Calculated properties

Formula  Space group  Theory  Remark  Static ε_r  observed
ZrSrSi2O7  C2  DFT (r2SCAN)  -  11.5  -
CaPtGeO6  P-31c  PBEsol+U  -  28.9  -
AgIrS2O8  C2/m  DFT (r2SCAN)  has imaginary modes  7.2  -
Hg4OF6  P63mc  DFT (r2SCAN)  -  16.0  -
C4H4AgF4N2NbO  Cmce  r2SCAN and r2SCAN+rVV10  -  7.2  -
tetragonal thallium indium selenide  -  r2SCAN and r2SCAN+rVV10  -  29.1  -
Tl3BS3  P21/m  DFT (r2SCAN)  -  23.8  -
B1 thallium monochloride  -  r2SCAN and r2SCAN+rVV10  -  16.2  TlCl (Pm-3m): static permittivity 31.9 (table mostly at 300 K)
NbHfO4  I41md  PBEsol+U  -  32.7  -
Sr6Se5  C2/m  r2SCAN and r2SCAN+rVV10  -  12.6  -
Ag5PO4Te  P4/nmm  DFT (r2SCAN)  -  13.4  -
Sr4Zr4O11  Pm  DFT (r2SCAN)  -  43.2  -
α-sodium tetrathiophosphate  -  DFT (r2SCAN)  -  9.6  -
NbPtGa  F-43m  DFT (r2SCAN)  -  29.2  -
RuSeS  Pmn21  DFT (r2SCAN)  -  19.9  -
manganese hexafluorozirconate  R-3  r2SCAN+U and HSE06  -  6.6  -
gamma-cupric molybdate  P-1  r2SCAN and HSE06  -  11.5  -
Zn2NI  Pnma  DFT (r2SCAN)  -  21.5  -
Zr2O9As2  C2/m  DFT (r2SCAN)  -  10.7  -
PdMnAsO6  C2/c  r2SCAN+U and HSE06  -  14.4  -
Mg5(BO3)3F  Pnma  DFT (r2SCAN)  -  6.9  -
In2Mg2Te5  P-3m1  r2SCAN and r2SCAN+rVV10  -  15.1  -
rubidium lanthanum tungstate  C2/m  DFT (r2SCAN)  -  13.5  -
SrLaGaO4  I4mm  DFT (r2SCAN)  -  26.6  SrLaGaO4 (I4/mmm): static permittivity 22